| crystal | space group | system | method | result |
|---|---|---|---|---|
| orthorhombic GeO₈TiZr₂ | Cmm2 | - | HSE06 | calculated widest gap near the Fermi level 3.776 eV; calculated gap between filled and empty levels 3.776 eV |
| monoclinic NiSb₇Te₆ | Cm | pair in the far arrangement | PBEsol | lattice constant a 14.49 Å; lattice constant b 8.368 Å; lattice constant c 14.01 Å; shortest distance between the two Ni atoms 5.269 Å |